Ca2NF in Fd-3m
functional: r²SCAN
rms displacement along one axis at 298 K (Ca): 0.080 Å
rms displacement along one axis at 298 K (N): 0.081 Å
rms displacement along one axis at 298 K (F): 0.126 Å

orthorhombic ordered MgSn$_{0.5}$Ge$_{0.5}$N$_{2}$ in Pmn2$_{1}$
functional: r²SCAN
rms displacement along one axis at 298 K (Mg): 0.071 Å
rms displacement along one axis at 298 K (Sn): 0.061 Å
rms displacement along one axis at 298 K (Ge): 0.057 Å
rms displacement along one axis at 298 K (N): 0.069 Å

monoclinic NiCrO(PO$_{4}$) in C2/c
functional: r2SCAN+U
rms displacement along one axis at 298 K (Ni): 0.065 Å
rms displacement along one axis at 298 K (Cr): 0.055 Å
rms displacement along one axis at 298 K (P): 0.054 Å
rms displacement along one axis at 298 K (O): 0.078 Å

rhombohedral LiMn$_{3}$(HSeO$_{3}$)$_{6}$(SeO$_{3}$)$_{2}$ in R$\bar{3}$
functional: r2SCAN+U
rms displacement along one axis at 298 K (Li): 0.143 Å
rms displacement along one axis at 298 K (Mn): 0.092 Å
rms displacement along one axis at 298 K (H): 0.164 Å
rms displacement along one axis at 298 K (Se): 0.104 Å
rms displacement along one axis at 298 K (O): 0.128 Å

CaFe2O4-type BaHo$_{2}$O$_{4}$
functional: r²SCAN
rms displacement along one axis at 298 K (Ba): 0.078 Å
rms displacement along one axis at 298 K (Ho): 0.064 Å
rms displacement along one axis at 298 K (O): 0.080 Å

monoclinic CoAs$_{2}$
functional: r²SCAN
rms displacement along one axis at 298 K (Co): 0.057 Å
rms displacement along one axis at 298 K (As): 0.062 Å

Ba4Ti3O10 in Fmm2
functional: r²SCAN
rms displacement along one axis at 298 K (Ba): 0.075 Å
rms displacement along one axis at 298 K (Ti): 0.068 Å
rms displacement along one axis at 298 K (O): 0.082 Å

tetragonal Rb$_{2}$UO$_{4}$ in I4/mmm
functional: r²SCAN
rms displacement along one axis at 298 K (Rb): 0.121 Å
rms displacement along one axis at 298 K (U): 0.071 Å
rms displacement along one axis at 298 K (O): 0.118 Å

trigonal AgZnScF$_{6}$ in P$\bar{3}$1c
functional: r²SCAN
rms displacement along one axis at 298 K (Ag): 0.137 Å
rms displacement along one axis at 298 K (Zn): 0.126 Å
rms displacement along one axis at 298 K (Sc): 0.123 Å
rms displacement along one axis at 298 K (F): 0.150 Å

Hf6Co7Al16 in Fm-3m
functional: r²SCAN
rms displacement along one axis at 298 K (Hf): 0.068 Å
rms displacement along one axis at 298 K (Co): 0.069 Å
rms displacement along one axis at 298 K (Al): 0.068 Å

cubic Fe$_{9}$Co$_{7}$ in Pm$\bar{3}$m
functional: r²SCAN
rms displacement along one axis at 298 K (Fe): 0.058 Å
rms displacement along one axis at 298 K (Co): 0.058 Å

DyAsSe in Pnma
functional: r²SCAN
rms displacement along one axis at 298 K (Dy): 0.076 Å
rms displacement along one axis at 298 K (As): 0.083 Å
rms displacement along one axis at 298 K (Se): 0.075 Å